Compound; Space group; System; Method; Mean distance to the closest neighbouring atom [angstrom]; Average Sn-site bond length (first coordination sphere) [angstrom]
Sn2O3; Cmcm; on the lattice of Pb2O3; rev-vdW-DF2; 2.185; 2.519